Simulation summary

MACE-MPA-0+D3(BJ) (machine-learned potential) run on CuPt-ordered Ga2PAs [R3m], uniaxially strained by +0.5% along [11-20] finished: E_strained − E_unstrained = 0.181 meV/atom, uniaxial stress (tension positive) = 0.536 GPa
DFT-PBEsol run on TiWAs2 [Imm2], +1% biaxial strain in the (010) plane, other dimensions held finished: E_strained − E_unstrained = 3.447 meV/atom, average of the two in-plane principal stresses (tension taken as positive) = 3.574 GPa
MACE-MPA-0+D3(BJ) (machine-learned potential) run on monoclinic CsBSe3 [P21/c], uniaxially strained by -3% along [010] finished: E_strained − E_unstrained = 1.561 meV/atom, uniaxial stress (tension positive) = -0.584 GPa
rigid-ion Morse (force field) run on orthorhombic TiSiO4 [Cmmm], uniaxially strained by +1.6% along [100] finished: E_strained − E_unstrained = 2.357 meV/atom, uniaxial stress (tension positive) = 4.916 GPa